First-principles data

| crystal | system | method | remark | overall barrier height, largest energy difference between any state and a later, higher one, counting desorption [eV] |
|---|---|---|---|---|
| hydroxylated anatase TiO2(001) with 4.7 terminal OH/nm² | reaction O-H* + O-Ti(OiPr)3* → (O)2Ti(OiPr)2* + iPrOH (later ligand exchange; following O-H* + Ti(OiPr)4 → O-Ti(OiPr)3* + iPrOH; the grafted Ti is bonded to one O and one OH of the surface), lateral cell area of 1.28 nm² | HSE06-D3(BJ)//r2SCAN+rVV10 | r2SCAN+rVV10 missed its lab check on barriers; the path ends above the lowest product, and the step's own rise may be far lower | 1.45 |